DFT results

According to DFT-r2SCAN, La2MnIrN4 in P21/m has a density of 8.04 g/cm³, an energy above competing phases of 169 meV/atom, a cohesive energy of 5.52 eV/atom and a states at Fermi level of 0.24 per eV per atom.
At the r2SCAN+rVV10 level, Cr2RuSb6 in #58 shows a density of 7.77 g/cm³, an energy above competing phases of 27 meV/atom and a cohesive energy of 3.58 eV/atom.